Within GGA-PBEsol, hexagonal B4CaTi (P6/mmm) is found to have an electrical resistivity at 300 K of 13.1 uOhm cm.
orthorhombic CN2TaW2 (Amm2) was studied in r²SCAN, where its electrical resistivity at 300 K equals 35.6 uOhm cm.